Calculated properties

Q: What does r²SCAN+rVV10 with HSE06 band edges give for cubic CaF2 (110)/ilmenite-type CaSnO3 (01-12)?
A: The valence offset (film less substrate) is -2.52 eV and the conduction offset (film less substrate) is 2.17 eV.